GaAl₂In₂Y₃N₈ (Cm, No. 8)
functional: DFT (PBE)
remark: doubtful: it includes the strain energy of another functional's geometry
Y₃In₂Al₃N₈–Y₃In₂Ga₃N₈ mixing energy (Cm endmembers as reference): 3.940 meV atom⁻¹